r²SCAN predicts that Ru3P2 (P-3m1) has a length of lattice vector a of 3.791 Å and a c-axis lattice parameter of 5.528 Å.

HISS predicts that a neutral Zr vacancy in Zr3TiIn3Se8 (R-3m) (30-atom cell) has a DOS near EF (about ±0.4 eV) of 0.244 states/eV per atom.

HSE03 gives the (100) TaW₆ surface (I4/mmm, no. 139) (d_slab = 6.3 Å) a workfunction of 4.1 eV.

EV93 predicts that the point defect Zn_Ga in a sheet of GaRhSe₃ (1 out of 4) (remark: doubtful: the moment doesn't fit the electron count, so bands are partly filled on this k-mesh) has a computed largest energy gap near the Fermi level of 0.867 eV and a computed energy separation between the highest filled and lowest empty states of 0.000 eV.

HSE06+D3(BJ) gives a two-dimensional crystal of BiSbSeTe₂ (R3̄m, no. 166) (2L) an EA of 4.6 eV.

MACE-MPA-0 (machine-learned potential) gives the point defect v_Te⁰ (site 1 of 6) in HgTe₂Zn (P1, no. 1) (24-atom cell, chemical potentials of the pure elements) an E_form of 1.5 eV.

WC predicts that the point defect Va_Ta⁰ (next to 1 Au, 3 Ta and 12 V) in AuTa₃V₈ (P3m1, no. 156) (36-site supercell) has a DOS near EF (about ±0.4 eV) of 1.113 states/eV per atom.

PET-MAD-S 1.6 (machine-learned potential) gives AlNTi (I4̄m2, no. 119) a wavenumber of the lowest-lying optical phonon at the Brillouin zone centre (negative if imaginary) of 172.2 cm^-1.